{"formula": "Cs3Co2S5", "sg": "C2/m", "xc": "DFT (r2SCAN)", "volume [Å³ per atom]": 31}
{"formula": "orthorhombic TiZrSi2", "sg": "Pmc2_1, no. 26", "xc": "DFT (r2SCAN)", "volume [Å³ per atom]": 16}
{"formula": "CdI2-type VI2", "xc": "r2SCAN+U+rVV10", "volume [Å³ per atom]": 33}
{"formula": "monoclinic ScO2H2Br", "sg": "C2/m, no. 12", "xc": "DFT (r2SCAN)", "volume [Å³ per atom]": 15}